Simulation summary

crystal & system & method & interatomic distance in the H–Ge bond to the surface before momentum transfer [angstrom] & initial Bader charge of the H recoil atom [e] \\
\hline
Ge(100)-(2×1) with 0.5 ML SH and 0.5 ML H, one of each on every dimer, SH on the same side of every dimer in the row & recoil ejection of H from the surface, H coordinated to 1 Ge of the surface, topmost atom 0.89 Å higher, H kicked straight out along the normal, lateral cell area 1.28 nm², 0 K & r2SCAN & 1.54 & -0.25 \\